DFT results

According to DFT-r2SCAN, Ti2CoIr2AuAl2 (space group #115) has a titanium site moment of 0.05 Bohr magnetons and a cobalt site moment of 1.64 Bohr magnetons.
According to DFT-r2SCAN, ZrTa3Ga2 (space group #42) has a modulus of rigidity of 116 GPa, an elastic modulus of 287 GPa, a Poisson's ratio ν of 0.23, a density of 12.2 g cm⁻³, a B of 177 GPa and a universal elastic anisotropy index of 0.19.
At the DFT-r2SCAN level, La3ZnAlS7 (space group #173) shows a 11 component of the elastic stiffness tensor in Voigt notation of 112 GPa, a 12 component of the elastic stiffness tensor in Voigt notation of 34.8 GPa, a 13 component of the elastic stiffness tensor in Voigt notation of 47.5 GPa, a 33 component of the elastic stiffness tensor in Voigt notation of 64.6 GPa and a 44 component of the elastic stiffness tensor in Voigt notation of 32.7 GPa.
At the DFT-r2SCAN level, Ca5Pd2Au (space group #140) shows an ωp of 2.75 eV, a r.m.s. Fermi speed of 3.54 ×10⁵ m/s, a ρλ of 25.3 ×10⁻¹⁶ Ω m², a lowest free-carrier plasma energy of 2.61 eV, a maximum plasma energy ħω_p of 2.82 eV and a ρλ product along the best axis of 24.9 ×10⁻¹⁶ Ω m².
According to DFT-r2SCAN, LaRhZn (space group #12) has a ρλ figure of merit along the worst transport axis of 19.5 ×10⁻¹⁶ Ω m².
According to DFT-r2SCAN, Sr2Pd4SnSb3 (space group #115) has an ωp of 4.55 eV, a r.m.s. Fermi speed of 6.22 ×10⁵ m/s, a ρλ of 15.3 ×10⁻¹⁶ Ω m², a lowest free-carrier plasma energy of 3.48 eV, a maximum plasma energy ħω_p of 5.01 eV and a ρλ product along the best axis of 13.0 ×10⁻¹⁶ Ω m².
According to DFT-r2SCAN, HfNbCN (space group #160) has an absolute value of eQV_zz/h at the niobium nucleus of 11.8 MHz, a position of the highest-frequency peak in the niobium NQR spectrum of 1.97 MHz, an electric field gradient (EFG) Vzz at carbon nuclei of 0.08 ×10²¹ V/m², a C quadrupolar asymmetry parameter ηQ of 0.00, an electric field gradient (EFG) Vzz at nitrogen nuclei of -0.39 ×10²¹ V/m² and a N quadrupolar asymmetry parameter ηQ of 0.00.
At the r²SCAN+rVV10 level, NH4TlCl3 (space group #1) shows a per-atom electron population of the occupied H(1s) states of 0.5, an occupied H 1s band centre relative to the VBM of -7.77 eV, a per-atom electron population of the occupied Cl(3p) states of 5.5 and an occupied Cl 3p band centre relative to the VBM of -1.47 eV.
According to DFT-r2SCAN, AgAl (space group #11) has an ωp of 5.75 eV, a r.m.s. Fermi speed of 9.86 ×10⁵ m/s, a ρλ of 15.6 ×10⁻¹⁶ Ω m², a lowest free-carrier plasma energy of 5.24 eV, a maximum plasma energy ħω_p of 6.15 eV and a ρλ product along the best axis of 13.9 ×10⁻¹⁶ Ω m².
At the DFT-r2SCAN level, TiIr4Zn2In (space group #123) shows a formation energy per atom of -0.49 eV per atom.
At the DFT-r2SCAN level, Ba3AgZn (space group C2/m) shows an atomic volume of 44.1 Å^3/atom.
At the DFT-r2SCAN level, Ag3F (space group #11) shows a formation energy per atom of -0.58 eV per atom.